First-principles data

crystal; symmetry; theory; remark; result; experiment
tetragonal Cu2MnI4; I-42m; r2SCAN; -; "largest atomic moment 4.41 μB; magnetisation 0.00 T; lead of parallel spins over the best other order -3 meV per magnetic atom"; -
cubic Zr3V3C; Fd-3m; r2SCAN; -; "largest atomic moment 1.28 μB; magnetisation 0.00 T; size of the spin polarisation at Fermi level 0.00 %; lead of parallel spins over the best other order -7 meV per magnetic atom"; -
tetragonal Fe4Pt; I4/m; r2SCAN; -; "largest atomic moment 2.96 μB; magnetisation 2.20 T; size of the spin polarisation at Fermi level 54 %; lead of parallel spins over the best other order 128 meV per magnetic atom"; -
hexagonal GdZnSn; P63/mmc; r2SCAN; the magnetic order is undecided; "largest atomic moment 7.30 μB; magnetisation 1.26 T; size of the spin polarisation at Fermi level 36 %; lead of parallel spins over the best other order 3.6 meV per magnetic atom"; -
Fe5NiB2; I4/mcm; r2SCAN; -; "largest atomic moment 2.61 μB; magnetisation 1.92 T; size of the spin polarisation at Fermi level 44 %; lead of parallel spins over the best other order 173 meV per magnetic atom"; -
NbMn2NiP2; Pmc21; r2SCAN; -; "largest atomic moment 3.50 μB; magnetisation 0.51 T; size of the spin polarisation at Fermi level 3 %; lead of parallel spins over the best other order -36 meV per magnetic atom"; -
monoclinic WO(PO4); P21; r2SCAN+U+rVV10; -; "largest atomic moment 0.41 μB; magnetisation 0.12 T; lead of parallel spins over the best other order 1 meV per magnetic atom"; -
Ti2FeRu3Rh2B2; P2/m; r2SCAN; -; "largest atomic moment 3.32 μB; magnetisation 0.03 T; size of the spin polarisation at Fermi level 6 %; lead of parallel spins over the best other order -26 meV per magnetic atom"; Ti2FeRu3Rh2B2 (P4/mbm): saturation moment per atom 0.17 μB (5 K, at 7 T)
Fe13Ga3; Pm-3m; r2SCAN; -; "largest atomic moment 2.79 μB; magnetisation 2.01 T; size of the spin polarisation at Fermi level 48 %; lead of parallel spins over the best other order 111 meV per magnetic atom"; -
Ta2MnAl3; R-3m; r2SCAN; -; "largest atomic moment 2.91 μB; magnetisation 0.00 T; size of the spin polarisation at Fermi level 0.00 %; lead of parallel spins over the best other order -13 meV per magnetic atom"; -
cubic Co2TaGa; Fm-3m; r2SCAN; -; "largest atomic moment 1.16 μB; magnetisation 0.45 T; size of the spin polarisation at Fermi level 100 %; lead of parallel spins over the best other order 131 meV per magnetic atom"; -
orthorhombic Ga2IrO6; Pnnm; r2SCAN; -; "largest atomic moment 0.39 μB; magnetisation 0.00 T; size of the spin polarisation at Fermi level 0.00 %; lead of parallel spins over the best other order -18 meV per magnetic atom"; -
hexagonal NdVGe3; P63/mmc; r2SCAN; 4f moments left out; "largest atomic moment 1.53 μB; magnetisation 0.00 T; size of the spin polarisation at Fermi level 0.00 %; lead of parallel spins over the best other order -136 meV per magnetic atom"; -
tetragonal Ti2FeRh5B2; P4/mbm; r2SCAN; the magnetic order is undecided; "largest atomic moment 3.35 μB; magnetisation 0.35 T; size of the spin polarisation at Fermi level 50 %; lead of parallel spins over the best other order 7 meV per magnetic atom"; saturation moment per atom 0.23 μB (5 K, at 7 T)
tetragonal MnFeCo2; P4/mmm; r2SCAN; -; "largest atomic moment 3.12 μB; magnetisation 2.30 T; size of the spin polarisation at Fermi level 46 %; lead of parallel spins over the best other order 191.4 meV per magnetic atom"; -
FeNiP; P-62m; r2SCAN; -; "largest atomic moment 2.63 μB; magnetisation 0.00 T; size of the spin polarisation at Fermi level 0.00 %; lead of parallel spins over the best other order -65 meV per magnetic atom"; -